When the reaction O-Mn(iPr-amd)* + H2S → O-Mn(SH)* + HiPr-amd (co-reactant's ligand exchange; following O-H* + Mn(iPr-amd)2 → O-Mn(iPr-amd)* + HiPr-amd; the grafted Mn is bonded to one O and one OH of the surface; iPr-amd = N,N'-diisopropylacetamidinato) on α-cristobalite SiO2(101) surface with a single-silanol density of 4.9 nm⁻² (1.63 nm² cell) is calculated with transition-state theory on ωB97M-V//r²SCAN+rVV10 (remark: r2SCAN+rVV10 missed its lab check on barriers; a barrierless path may exist; a lower path may exist; the products lie above the transition state), the log10 of the rate constant of crossing the barrier in s⁻¹ (from the adsorbed state, 300 °C) is 10.2 and the log10 of the rate constant of crossing the barrier in s⁻¹ (from the adsorbed state, 400 °C) is 10.5.